2×1-reconstructed silicon (001) surface passivated with chlorine, reaction BH3(g) + Cl* → BH2* + HCl(g) (exchange with a surface group; the two bonds swap partners) at a surface Si atom, computational cell spanning 2.36 nm^2; HSE06-D3(BJ)//r2SCAN+rVV10 (remark: its k-points omit Γ, so the gap may be too wide); slab LUMO energy relative to vacuum after the reaction step (any gaseous product removed): -4.34 eV
a-SiO₂ at a surface coverage of 4.1 OH/nm², reaction O-H* + SiH2(NEt2)2 → O-SiH(NEt2)2* + H2 (first ligand exchange), computational cell spanning 1.45 nm^2; HSE06-D3(BJ)//r2SCAN+rVV10 (remark: one patch of a glass that a learned potential made); slab LUMO energy relative to vacuum after the reaction step (any gaseous product removed): -1.28 eV